crystal; space group; method; V/N [Å^3/atom]
Ge31TcTe8Se24; R3m; r2SCAN+rVV10; 24.3